Formula, System, Method, Remark, A_iso(¹⁷⁷Hf) [MHz], Axial part (A∥ − A_iso)/2 of the ¹⁷⁷Hf hyperfine tensor [MHz]
monoclinic HfO2, "substitutional carbon impurity at the oxygen site next to a substitutional strontium impurity at the hafnium site, charge -1, spin 1/2, on the O site with 3 Hf at a mean 2.08 Å, about C1 symmetry, nucleus: Hf with 7 O at 2.04 to 2.23 Å, 3.11 Å from the atom with the most spin", PBEsol on HSE06 geometries, the isotropic part lacks core polarization, 26.6, 1.95